DFT results

Q: What does PBEsol+SOC give for La2Si2O7 (space group C2/m, No. 12)?
A: The electron effective mass is 0.62 m_e.